Simulation summary

a-InGaZnO (In:Ga:Zn = 2:1:2), metal atom (of those within 4 Å) whose 1s level changes most at an O vacancy (charge +2); r2SCAN meta-GGA (remark: such values missed their lab check; a learned potential made the glass; some sites include a lasting rearrangement of the glass); ⁶⁷Zn nuclear quadrupole coupling constant C_Q (mean absolute value, 5 sites with Zn in that position) 20.5 MHz; ⁶⁷Zn NMR quadrupolar coupling magnitude abs(C_Q), lowest of 5 Zn sites 17.6 MHz; upper end of the range of ⁶⁷Zn C_Q magnitudes across 5 sites occupied by zinc 25.8 MHz; 1σ spread in the magnitude of C_Q(⁶⁷Zn) across 5 Zn sites 3.2 MHz
third transition state in the aqueous cleavage of the Si-Si bond of Si(SiH3)(OH)2-SiH3 (a cluster model of silicon) by OH⁻, 3 further explicit waters, etchant at 1 mol/L, associative path; at this point: H transfer; B3LYP-D4/C-PCM; silicon–silicon separation along the bond to the leaving group 4.084 Å; imaginary frequency magnitude 1021 cm-1
gas-phase reaction Si(CH3)3(N(CH3)2) + SiH3OH → Si(CH3)3(OSiH3) + HN(CH3)2, second reactant: a molecular model of a lone silanol, in its smallest model; surface modeled: silica; transition-state theory with Eckart tunneling on ωB97M-V//ωB97X-D3(BJ) (remark: not checked against measurements); log10 of the per-collision reaction probability at 100 °C in the high-pressure limit -12.4; log10 of the per-collision reaction probability at 200 °C in the high-pressure limit -11.2; log10 of the per-collision reaction probability at 300 °C in the high-pressure limit -10.4; log10 of the per-collision reaction probability at 400 °C in the high-pressure limit -9.8
a-HfO₂ (6.7 OH/nm²), bis(cyclopentadienyl)dimethylhafnium adsorbed on a full inhibitor layer of trimethoxy(propyl)silane (bound by Si(nPr)(OMe)3 + H* → SiC5H13O2* + CH4O; 2.5 per nm²), at a gas pressure of 10 Pa, in a 1.19 nm² simulation cell; transition-state theory on ωB97M-V//r2SCAN+rVV10 (remark: not checked against measurements; one patch of a glass that a learned potential made; with estimated vibrations); log10 θeq of the intact molecule at 250 °C, neglecting reactions -7.2
TiI4 adsorbed on bare W(110), coverage 0.88 per nm², intact; r2SCAN+rVV10 in VASP (remark: this method missed its lab check; partly dissociated, with a bond stretched by over 18%; at best metastable, as a reacted form is lower in r2SCAN+rVV10); adsorption energy (negative if bound) -5.99 eV
tetragonal-phase (P4mm) PbZr₀.₅Ti₀.₅O₃(001) with MoO₂-terminated SrMoO₃(001) top and bottom contacts shorted together, 17 cation planes thick, ending in PbO, ordered alloy, cubic perovskite SrMoO3 strained to fit the film, abrupt single-domain model; PBEsol on r2SCAN+rVV10 geometries (remark: not checked against measurements; sensitive to spin; carriers spilled into the film in r2SCAN+rVV10, so barriers and fields reflect a pinned band edge, not the interface); internal electric field along the film normal (positive along the polarization) -3.0 MV/cm
AlB2-type lutetium diboride in #191, after r2SCAN structural relaxation; HSE06 hybrid DFT; product of bulk resistivity and electron mean free path for current along a, with constant mean free path 11.3 ×10⁻¹⁶ Ω m²; c-axis ρ₀λ figure of merit in the constant-mean-free-path approximation 12.9 ×10⁻¹⁶ Ω m²; ρ·λ (constant-MFP model, with ρ taken as 3/Tr σ) 11.8 ×10⁻¹⁶ Ω m²
amorphous InGaZnO4 (cooled at 3 K/ps), O atom (bonded to 2 In, 1 Ga and 1 Zn at 1.89 to 2.43 Å), defect-free, quenched sample 5; LAK on r2SCAN geometries (remark: such values missed their lab check; a learned potential made the glass); ¹⁷O quadrupolar coupling constant C_Q 2.95 MHz
amorphous SiO₂ with a surface OH density of 4.1 nm⁻², band of the rock of CH3 bonded to C (mixed with the rock of CH3 bonded to N; the 2nd highest in wavenumber of 4 such; 4 modes per cell) at the reacting site after the step O-H* + Hf(NEtMe)4 → O-Hf(NEtMe)3* + HNEtMe, 1.5 nm² supercell; rev-vdW-DF2 (remark: such values missed their lab check in r2SCAN+rVV10; one small patch, and a learned potential made the glass; the product may have lower forms); ω_harm (intensity-weighted mean) 1050 cm-1
Si + Zr system (two neutral atoms in free space), lowest state found, referenced to the free atoms; scalar-relativistic CCSD(T) (remark: not checked against measurements); potential energy of interaction with the atoms 2 Å apart -1.511 eV; potential energy of interaction with the atoms 2.2 Å apart -2.433 eV
clean Rh(111), surface Rh atom (bonded to 9 Rh, and to C of the adsorbate; 0.1 Å above the adsorbate-free surface's top heavy atom; one of 3 alike) beside reacted Co(CO)3(NO) (split into C2CoNO3 (on Rh) and CO (on Rh)), adsorbate coverage of 1.01 per nm²; r2SCAN ΔSCF on r2SCAN+rVV10 geometries (remark: its lab check passed, but had no case like this; other products may be lower); Rh 3d5/2 core-level binding energy relative to EF (calibrated against one experimental peak) 306.91 eV; Rh 3d5/2 relative binding energy (substrate line set to zero) -0.31 eV; ΔBE_initial(Rh 3d5/2) vs. substrate peak -0.44 eV; Rh 3d5/2 final-state shift vs. the substrate line 0.13 eV
fully strained (unrelaxed in-plane) epitaxial Al layer on Au(100); RPBE (remark: the same calculation in r2SCAN+rVV10 missed its lab check on wetting); incremental formation energy per atom of layer 1 vs. unstrained bulk metal (negative values indicate wetting) -0.10 eV; energy change per atom on transferring metal from its unstrained bulk to monolayer 2 -0.12 eV; energy change per atom on transferring metal from its unstrained bulk to monolayer 3 0.07 eV; energy per unit area to cover the bare substrate with one monolayer taken from the bulk metal -0.19 J m⁻²; monolayer binding energy per adatom, relative to atoms in vacuum, for the first ML (> 0 if bound) 3.26 eV; energy per film atom to move the first monolayer from on top of the substrate to just below its top layer -0.84 eV
a-Si₂N₂O with mixed termination (1.7 NH₂ + 3.4 OH + 3.4 NH per nm²), SiCl4 adsorbed, at a gas pressure of 10 Pa, in a 1.18 nm² simulation cell; transition-state theory on r2SCAN+rVV10 (remark: not checked against measurements; one patch of a glass that a learned potential made; the slab has a lower form); log10 θeq of the intact molecule at 250 °C, neglecting reactions -8.2
antipolar orthorhombic (Pbca) HfO2 with In on 6.25% of the cation sites and compensating vacancies on 1.56% of the O sites, stress-free, one quasi-random Hf30In2O63 cell; HSE06 on r2SCAN+rVV10 geometries (remark: not checked against measurements); offset of the highest occupied level from that of the polar Pca2_1 phase, aligned at the anions -0.11 eV; anion-aligned conduction band edge, with the polar Pca21 phase's conduction band edge as zero 0.08 eV
NH₂/NH-terminated amorphous Si₃N₄ (4.3 NH₂/nm², 4.3 NH/nm²), reaction N-H* + Hf(NMe2)4 → N-Hf(NMe2)3* + HNMe2 (Hf(NMe2)4 = tetrakis(dimethylamido)hafnium) at a full inhibitor layer of HCOOH (bound by HCOOH + NH2* → CHO2* + NH3; 4.3 per nm²), less one molecule per cell,, 1.16 nm² surface unit cell; rev-vdW-DF2//r2SCAN+rVV10 (remark: not checked against measurements; an unconfirmed saddle; its edge-sharing tetrahedra may be unusually reactive; one patch of a glass that a learned potential made; the slab has a lower form); energy of the transition state with respect to the separated reactants -0.14 eV; activation barrier from the adsorbed state 0.80 eV; ΔETS = ETS(with inhibitor) − ETS(without inhibitor), best site on each surface 0.49 eV
Si₀.₅Ge₀.₅(100) with every Si–Ge dimer saturated by OH (on Si) and H (on Ge), adjacent dimers in a row oppositely oriented, C atom (in C3H9Si; bonded to 3 H and Si; one of 3 alike) of the adsorbed product of the step O-H* + SiMe3(NMe2) → O-SiMe3* + HNMe2, adsorbate coverage of 0.82 per nm²; PBEsol ΔSCF on r2SCAN+rVV10 geometries (remark: its lab check passed, but had no case like this; one random arrangement of the alloy; the product may have lower forms); C 1s core ionization energy (relative to the vacuum level of the surface with no adsorbate, calibrated using one experimental peak) 288.70 eV